Ba4TiAs4 in P-43n, #218, gap: HSE06, wavelength: 589, thickness: 500 | r2SCAN with independent particles and HSE06's gap, at long wavelengths | n(0) (IPA): 2.90 | Δn(ω→0) in the IPA: 0.000
CaLa2Te4 in I-42d, #122, gap: HSE06, wavelength: 589, thickness: 500 | r2SCAN with independent particles and HSE06's gap, at long wavelengths | n(0) (IPA): 3.03 | Δn(ω→0) in the IPA: 0.031
CsK4GeO3(NH)(NH2) in P1, #1, gap: HSE06, wavelength: 589, thickness: 500 | r2SCAN with independent particles and HSE06's gap, at long wavelengths | n(0) (IPA): 1.69 | Δn(ω→0) in the IPA: 0.026
Rb4NaGeO3(NH)(NH2) in P-1, #2, gap: HSE06, wavelength: 589, thickness: 500 | r2SCAN with independent particles and HSE06's gap, at long wavelengths | n(0) (IPA): 1.65 | Δn(ω→0) in the IPA: 0.030